Computed values

r²SCAN+rVV10 run on mono-H-terminated Si(100)-(2×1) (one H bonded to each dimer atom), etch step (*O)(*Si)(*SiH)SiF + HF(g) → (*O)(*SiH)SiF2 + *SiH (HF breaking the Si-Si back bond; O inserted in one of its back bonds), 1.18 nm² cell (remark: not checked against measurements) finished: binding energy of the reactant on the surface before reaction (negative if bound) = -0.40 eV, reaction energy relative to the separated reactants = -1.55 eV